DFT results

- gas-phase dissociation AlMe2(OCH2CF3)⁻ → AlMe2 + OCH2CF3⁻: ωB97M-V//ωB97X-D3(BJ) (remark: not checked against measurements) ΔE of dissociation at 0 K 2.89 eV
- reaction CoH(PF3)4(g) + 2 SiH2I2(g) → CoSi(s) + SiI4(g) + 4 PF3(g) + 5/2 H2(g): RPBE//rev-vdW-DF2 (remark: this method missed its lab check, putting depositions too far uphill) ΔE_elec of reaction 0.46 eV, reaction Gibbs energy at 200 °C with all gaseous species at partial pressures of 1 bar -2.80 eV, reaction Gibbs energy at 300 °C with all gaseous species at partial pressures of 1 bar -3.40 eV, reaction Gibbs energy at 400 °C with all gaseous species at partial pressures of 1 bar -4.00 eV
- amorphous Al2O3 with 7.2 OH/nm², reaction O-H* + MoO2Cl2 → O-MoO2Cl* + HCl at a full inhibitor layer of bis(dimethylamino)dimethylsilane (bound by SiMe2(NMe2)2 + H* → SiC4H12N* + C2H7N; 1.8 per nm²), 1.11 nm² supercell: optB88-vdW//r2SCAN+rVV10 (remark: not checked against measurements; one patch of a glass that a learned potential made; the slab has a lower form) TS energy relative to separated reactants -0.37 eV, energy barrier with respect to the adsorbed state 1.08 eV, reaction energy from the separated reactants to the adsorbed products -0.91 eV, ΔE, separated reactants → separated products -0.74 eV
- gaseous Ru(CO)3(NMe3), name: tricarbonyl(trimethylamine)ruthenium: binary-encounter-Bethe (BEB) theory on Hartree-Fock orbitals with an ωB97M-V threshold (remark: not checked against measurements; Hartree-Fock's electronic state may differ from DFT's) electron collisional ionisation rate coefficient in a Maxwellian plasma with kT_e = 2 eV 9.3e-16 m³/s, electron collisional ionisation rate coefficient in a Maxwellian plasma with kT_e = 3 eV 5.4e-15 m³/s, electron collisional ionisation rate coefficient in a Maxwellian plasma with kT_e = 5 eV 3e-14 m³/s, electron collisional ionisation rate coefficient in a Maxwellian plasma with kT_e = 10 eV 1.5e-13 m³/s